DFT results

According to r2SCAN meta-GGA, La7 S1 (space group Cmcm) has a field gradient Vzz (S) of 1.41 ×10²¹ V/m², a field gradient's asymmetry (S) of 0.87, a quadrupole coupling size (S) of 2.36 MHz and a highest NQR line (S) of 1.32 MHz.

At the r2SCAN meta-GGA level, Ga1 Pt1 Sc1 Si1 (space group Cmc21) shows a field gradient Vzz (Pt) of 12.1 ×10²¹ V/m² and a field gradient's asymmetry (Pt) of 0.01.

According to r2SCAN meta-GGA, Ga1 Ir2 La2 (space group C2/c) has a field gradient Vzz (Ir) of 37.8 ×10²¹ V/m² and a field gradient's asymmetry (Ir) of 0.72.

According to r²SCAN+rVV10, Ga2 Hg1 Se3 Te1 (space group P1) has a field gradient Vzz (Hg) of -6.57 ×10²¹ V/m², a field gradient's asymmetry (Hg) of 0.53, a quadrupole coupling size (Hg) of 61.5 MHz and a highest NQR line (Hg) of 32.2 MHz.

At the r²SCAN+rVV10 level, Cs3KAu6S5 (space group P31m) shows a field gradient Vzz (Au) of -55.3 ×10²¹ V/m², a field gradient's asymmetry (Au) of 0.11, a quadrupole coupling size (Au) of 731 MHz and a highest NQR line (Au) of 366 MHz.

According to r2SCAN meta-GGA, Co1 La8 Pt2 Ru1 (space group P2/m) has a field gradient Vzz (Pt) of -33.3 ×10²¹ V/m² and a field gradient's asymmetry (Pt) of 0.50.

According to r2SCAN meta-GGA, Au1 Ca4 Pt1 (space group P4/mmm) has a field gradient Vzz (Au) of -3.11 ×10²¹ V/m², a field gradient's asymmetry (Au) of 0.00, a quadrupole coupling size (Au) of 41.1 MHz and a highest NQR line (Au) of 20.5 MHz.

According to r2SCAN meta-GGA, As1 Cu1 O5 Ru1 (space group P-1) has a field gradient Vzz (Cu) of -7.00 ×10²¹ V/m², a field gradient's asymmetry (Cu) of 0.53, a quadrupole coupling size (Cu) of 37.2 MHz, a highest NQR line (Cu) of 19.5 MHz, a field gradient Vzz (As) of -4.57 ×10²¹ V/m² and a field gradient's asymmetry (As) of 0.42.

At the r²SCAN+rVV10 level, Ag1 Au1 Ba1 Se2 (space group Cmme) shows a field gradient Vzz (Au) of -36.1 ×10²¹ V/m², a field gradient's asymmetry (Au) of 0.64, a quadrupole coupling size (Au) of 478 MHz and a highest NQR line (Au) of 255 MHz.

According to r2SCAN meta-GGA, YPt2In2 (space group P-3m1) has a field gradient Vzz (Pt) of -3.96 ×10²¹ V/m² and a field gradient's asymmetry (Pt) of 0.00.

According to r2SCAN meta-GGA, Ir2 Mg2 Sn1 (space group C2/c) has a field gradient Vzz (Ir) of -20.4 ×10²¹ V/m² and a field gradient's asymmetry (Ir) of 0.26.

According to r2SCAN meta-GGA, CaLaPt4 (space group F-43m) has a field gradient Vzz (Pt) of -24.2 ×10²¹ V/m² and a field gradient's asymmetry (Pt) of 0.00.

At the r2SCAN meta-GGA level, Co1 Ge1 La4 (space group C2/c) shows a field gradient Vzz (Co) of -8.66 ×10²¹ V/m², a field gradient's asymmetry (Co) of 0.87, a quadrupole coupling size (Co) of 88.0 MHz, a highest NQR line (Co) of 17.3 MHz, a field gradient Vzz (Ge) of 6.60 ×10²¹ V/m² and a field gradient's asymmetry (Ge) of 0.35.

At the r2SCAN meta-GGA level, MgAu2Sb (space group P4/mmm) shows a field gradient Vzz (Au) of -21.8 ×10²¹ V/m² and a field gradient's asymmetry (Au) of 0.02.

At the r²SCAN+rVV10 level, Br6 K2 Os1 (space group I4/mmm) shows a field gradient Vzz (Os) of 33.2 ×10²¹ V/m² and a field gradient's asymmetry (Os) of 0.00.

At the r2SCAN meta-GGA level, Cu1 Ge2 Ir1 Sr1 (space group I-4m2) shows a field gradient Vzz (Ir) of -11.9 ×10²¹ V/m² and a field gradient's asymmetry (Ir) of 0.00.

According to r2SCAN meta-GGA, Ga5 Pt1 Zr1 (space group P4/mmm) has a field gradient Vzz (Pt) of 3.51 ×10²¹ V/m² and a field gradient's asymmetry (Pt) of 0.00.

According to r2SCAN meta-GGA, Ag2 Au1 Sr8 (space group C2/m) has a field gradient Vzz (Au) of 5.71 ×10²¹ V/m², a field gradient's asymmetry (Au) of 0.61, a quadrupole coupling size (Au) of 75.5 MHz and a highest NQR line (Au) of 40.0 MHz.

At the r2SCAN meta-GGA level, Au2 Pd4 Sr1 (space group I4/mmm) shows a field gradient Vzz (Au) of -7.55 ×10²¹ V/m² and a field gradient's asymmetry (Au) of 0.00.

According to r2SCAN meta-GGA, Co2AuSn4 (space group R-3m) has a field gradient Vzz (Au) of -31.3 ×10²¹ V/m² and a field gradient's asymmetry (Au) of 0.00.

At the r2SCAN meta-GGA level, In3 Ir2 La2 (space group C2/m) shows a field gradient Vzz (Ir) of 19.2 ×10²¹ V/m² and a field gradient's asymmetry (Ir) of 0.01.

According to r²SCAN+rVV10, Cl2 Hg1 I2 In4 (space group C2/m) has a field gradient Vzz (Hg) of 13.5 ×10²¹ V/m², a field gradient's asymmetry (Hg) of 0.89, a quadrupole coupling size (Hg) of 126 MHz and a highest NQR line (Hg) of 70.9 MHz.

At the r2SCAN meta-GGA level, NiAs-type IrSn (space group P63/mmc) shows a field gradient Vzz (Ir) of -33.8 ×10²¹ V/m², a field gradient's asymmetry (Ir) of 0.00, a quadrupole coupling size (Ir) of 666 MHz and a highest NQR line (Ir) of 333 MHz.

According to r2SCAN meta-GGA, Al2 Au2 Ca1 Mg2 (space group R-3m) has a field gradient Vzz (Au) of 18.2 ×10²¹ V/m², a field gradient's asymmetry (Au) of 0.00, a quadrupole coupling size (Au) of 241 MHz and a highest NQR line (Au) of 121 MHz.